{"formula": "m-HfO2", "case": "point defect N_O, charge -1, on the O site with 4 Hf at 2.14 to 2.25 Å, atom: Hf with 6 O at 2.06 to 2.26 Å and 1 N at 2.12 Å, 2.1 Å from the defect", "xc": "r²SCAN", "Bader charge of Hf (ground state) [e]": 2.60, "change in the Bader charge of Hf (from the perfect crystal) [e]": -0.05}
{"formula": "hydroxylated β-Ga2O3(010), with 5.8 terminal OH and 5.8 bridging OH per nm²", "case": "Ga atom (in GaHO; bonded to O, and to 4 O of the surface) of the adsorbed product of the step (O)2GaEt* + H2O → (O)2Ga(OH)* + C2H6 (earlier: GaEt3 binds at O-H and loses Et as C2H6, then the grafted group loses Et as C2H6 to another O-H), coverage 0.73 per nm²", "xc": "PBEsol ΔSCF on r2SCAN+rVV10 geometries", "remark": "not checked against measurements; the product may have lower forms", "core-level Ga 2p3/2 binding-energy shift (relative to Ga bonded to 3 C in gaseous GaEt3) [eV]": -0.46}
{"formula": "unsupported 6-cation-layer slab model of the rutile (P42/mnm) TiO2 (101) surface", "case": "2×1 cell, with 2 × (O replaced by 2 F) on each face per 50 Å² cell", "xc": "r2SCAN+rVV10", "remark": "not checked against measurements", "mean cation Bader charge in cation layer 1 (counted from the surface, mean of both faces) [e]": 2.35, "mean cation Bader charge in cation layer 2 (counted from the surface, mean of both faces) [e]": 2.36, "mean cation Bader charge in cation layer 3 (counted from the surface, mean of both faces) [e]": 2.37}
{"formula": "clean iridium (111) surface", "case": "reaction SiH3(NiPr2) → SiH3* + NiPr2* (dissociative adsorption), cell cross-section 1.02 nm² parallel to the surface", "xc": "RPBE//r2SCAN+rVV10", "remark": "not checked against measurements; a structure isn't fully relaxed; crowded by its periodic images; other bonds change too", "reaction energy (from the separated reactants to the product) [eV]": -0.23}
{"formula": "hydrogen–sodium neutral-atom pair in isolation", "case": "vs. Ecm, classical scattering on the repulsive part of V(r), lowest state found", "xc": "scalar-relativistic r2SCAN", "remark": "not checked against measurements", "momentum-transfer cross section (at 100 eV) [Å²]": 0.467, "momentum-transfer cross section (at 300 eV) [Å²]": 0.184, "momentum-transfer cross section (at 1000 eV) [Å²]": 0.0525}
{"formula": "Pt5SiSb", "sg": "#123", "case": "at the r2SCAN equilibrium geometry", "xc": "r2SCAN with spin–orbit coupling", "product ρλ of resistivity and mean free path (constant mean free path, along a) [×10⁻¹⁶ Ω m²]": 22.3, "product ρλ of resistivity and mean free path (constant mean free path, along c) [×10⁻¹⁶ Ω m²]": 11.6, "product ρλ of resistivity and mean free path (constant mean free path, from the conductivity's mean over directions) [×10⁻¹⁶ Ω m²]": 17.0}
{"formula": "ionizing collision of an electron with a free GaCl2(PH3) molecule producing GaCl(PH3) + Cl⁺ + 2e", "xc": "PBE0-D3(BJ)//ωB97X-D3(BJ)", "remark": "not checked against measurements", "thermochemical threshold energy at 0 K [eV]": 15.40}
{"formula": "single hydrogen atom on the (0001) face of titanium", "xc": "transition-state theory on RPBE with PBEsol's prefactor", "remark": "the same calculation in r2SCAN+rVV10 missed its lab check on barriers", "rate per path of hopping in the easiest direction (25 °C) [s⁻¹]": 2.2e+09, "rate per path of hopping in the easiest direction (100 °C) [s⁻¹]": 1.3e+10, "rate per path of hopping in the easiest direction (250 °C) [s⁻¹]": 1.1e+11, "rate per path of hopping in the easiest direction (400 °C) [s⁻¹]": 3.4e+11}